Calculations on AlFeNaH₆ (F4̄3m) with r²SCAN yield a theoretical gravimetric H₂ release capacity of 5.41 %.